At the r2SCAN level, a neutral Ti vacancy (site 1 of 3) in Ti3TaAl8 (Amm2) (36-atom cell) shows a density of states within about 0.4 eV of the Fermi energy of 0.406 states/eV per atom.

At the r2SCAN level, a neutral Mo vacancy in V6WMo (Amm2) (32-atom cell) shows a density of states within about 0.4 eV of the Fermi energy of 1.289 states/eV per atom.

According to HSE06, orthorhombic SnAg6Ca3Si5 (Fmm2, orthorhombic) has a density of states within about 0.4 eV of the Fermi energy of 0.254 states/eV per atom and a ΔE_mix vs. I4/mmm CaAg2Si2 and I4/mmm CaAg2Sn2 of 15.20 meV atom⁻¹.

According to optB88-vdW, Zr2NiAl8 (P4/mmm) has a density of states within about 0.4 eV of the Fermi energy of 0.379 states/eV per atom.

At the r2SCAN level, a Ge-on-Ti substitution (Ge_Ti) in δ′-Ti2N (I41/amd, tetragonal) (sublattice concentration 1/20) shows a density of states within about 0.4 eV of the Fermi energy of 0.521 states/eV per atom.

At the N12 level, a neutral vacancy on the Hf sublattice (V_Hf) in orthorhombic Al3Zr2Hf2 (Cmmm, orthorhombic) (28-atom supercell) shows a density of states within about 0.4 eV of the Fermi energy of 0.721 states/eV per atom.

According to LDA, an Y-on-Ca substitution (Y_Ca) in tetragonal Ir3RuCa2Si4 (P-4m2, tetragonal) (sublattice concentration 1/8) has a density of states within about 0.4 eV of the Fermi energy of 0.467 states/eV per atom.

According to HISS, a neutral vacancy on the Co sublattice (V_Co) in triclinic Co2Sc2Si (P-1, triclinic) (30-atom supercell) has a density of states within about 0.4 eV of the Fermi energy of 0.512 states/eV per atom.

At the PBEsol level, a Li-on-Mn substitution (Li_Mn) (next to 12 Ni) in tetragonal Ni7Co2FeMn2 (P4mm, tetragonal) (sublattice concentration 1/8) shows a density of states within about 0.4 eV of the Fermi energy of 1.165 states/eV per atom, a spin polarization P close to the Fermi level of 2.23 %, a cell spin magnetic moment of 55.46 μB and a largest single-site spin moment (m_max) of 3.040 μB.

At the MS-PBEl level, a Ru-on-Co substitution (Ru_Co) in L21 AlCo2Ta (sublattice concentration 1/16) shows a density of states within about 0.4 eV of the Fermi energy of 0.227 states/eV per atom, a spin polarization P close to the Fermi level of 98.15 %, a cell spin magnetic moment of 15 μB and a largest single-site spin moment (m_max) of 1.197 μB.

At the HSE12s level, orthorhombic SnAg2Ba5 (Fmmm, orthorhombic) shows a density of states within about 0.4 eV of the Fermi energy of 0.817 states/eV per atom.

At the WC level, tetragonal Sn2Pd9Hf (P4/mmm, tetragonal) shows a density of states within about 0.4 eV of the Fermi energy of 0.251 states/eV per atom.

According to HSE06, monoclinic Pb4CuAuNi2 (P2/m, monoclinic) has a density of states within about 0.4 eV of the Fermi energy of 0.420 states/eV per atom.

According to WC, a neutral vacancy on the Nb sublattice (V_Nb) in cubic AlNiCoNb (F-43m, cubic) (32-atom supercell) has a density of states within about 0.4 eV of the Fermi energy of 0.950 states/eV per atom, a spin polarization P close to the Fermi level of -4.89 %, a cell spin magnetic moment of 2.742 μB and a largest single-site spin moment (m_max) of 0.419 μB.

According to EV93, a neutral interstitial C atom (C_i) in tetragonal SnAl2Ag9 (P4/mmm, tetragonal) (24-atom supercell) has a density of states within about 0.4 eV of the Fermi energy of 0.287 states/eV per atom.

According to HSEsol, a neutral interstitial O atom (O_i) in tetragonal AlCo2Zr2 (P4/mbm, tetragonal) (30-atom supercell) has a density of states within about 0.4 eV of the Fermi energy of 0.571 states/eV per atom.

According to OFR2, tetragonal Hf3P (I-4, tetragonal) has a density of states within about 0.4 eV of the Fermi energy of 0.668 states/eV per atom.

According to r2SCAN, a Mg-on-Mn substitution (Mg_Mn) in L12 Pt3Mn (sublattice concentration 1/8) has a density of states within about 0.4 eV of the Fermi energy of 0.664 states/eV per atom, a spin polarization P close to the Fermi level of 12.40 %, a cell spin magnetic moment of 30.4 μB and a largest single-site spin moment (m_max) of 3.991 μB.

According to r2SCAN+SOC, a neutral vacancy on the Ag sublattice (V_Ag) (next to 9 Ag and 3 Cu) in rhombohedral Al3Cu2Ag2 (R3m, rhombohedral) (28-atom supercell) has a density of states within about 0.4 eV of the Fermi energy of 0.278 states/eV per atom.

According to rev-vdW-DF2, Zr substituting for Ru in RuO2 (P42/mnm) (12.5% Zr) has a density of states within about 0.4 eV of the Fermi energy of 0.637 states/eV per atom.

At the BEEF-vdW level, a Pb-on-Ga substitution (Pb_Ga) in tetragonal Ga4Zn3Ba (P4/mmm, tetragonal) (sublattice concentration 1/16) shows a density of states within about 0.4 eV of the Fermi energy of 0.369 states/eV per atom.

According to HSE06, neutral antisite C on the Cr sublattice (C_Cr) (site 2 of 2) in trigonal CrMoC2 (P-3m1, trigonal) (32-atom supercell) has a density of states within about 0.4 eV of the Fermi energy of 0.328 states/eV per atom.

According to HSE06+D3(BJ), a neutral vacancy on the Pt sublattice (V_Pt) (site 3 of 3) in trigonal Pt3HfSe6Te2 (P3m1, trigonal) (36-atom supercell) has a density of states within about 0.4 eV of the Fermi energy of 0.264 states/eV per atom.

At the HSE06 level, a Na-on-Mo substitution (Na_Mo) in rhombohedral MoB2 (sublattice concentration 1/8) shows a density of states within about 0.4 eV of the Fermi energy of 0.192 states/eV per atom.